crystal  symmetry  functional  remark  formation energy from the elements [eV atom⁻¹]
ordered CsSnCl1.5I1.5  #47  PBE  -  -1.24
LaBi2RuO6  R3  PBEsol  doubtful: it includes the strain energy of another functional's geometry  -1.45